Computed values

Task: estimate the PBEsol result for IrRhCdPb (F-43m) (on the lattice of IrRhCdGa).
Answer: lowest zone-center optical phonon frequency (negative if imaginary) 158.6 cm^-1

Q: What does PBEsol give for Cu2 Pd1 Sn4 (R-3m, No. 166) (remark: without LO-TO splitting)?
A: The top zone-centre optical mode is 198 cm^-1.